Simulation summary

| crystal | theory | result |
|---|---|---|
| formation of H3SiH2Si–AlH–OH from AlH and H3SiH2Si–OH by insertion | CCSD(T) at the basis limit | entrance-channel well depth 50.41 kJ/mol; energy of the insertion transition state relative to the free reactants -11.55 kJ/mol; reaction energy ΔE -184.15 kJ/mol |
| Σ9(114) grain boundary in Cu with its roomy atom taken out and S for its tight atom | PET-MAD (a learned potential) | segregation energy per defect 0.188 eV; GB expansion e_GB 1.25 Å |
| a Σ13(320) grain boundary in Mo with S in hole 2 and its roomy atom taken out and S for its tight atom | LDA (SIESTA, on a learned potential's structure, single-ζ) | specific GB resistivity γ 1.217 fΩ m² |
| S_Ge at the a-Ti0.33(Si,Ge)0.67/Si0.5Ge0.5 contact (plane 2, site 4, 2 Ge + 2 Si neighbours, sample 2) | r²SCAN (VASP, relaxed) | E_seg relative to the bulk -1.40 eV; electron injection barrier shift -0.854 eV; volume expansion caused by the dopant 2.09 Å³ |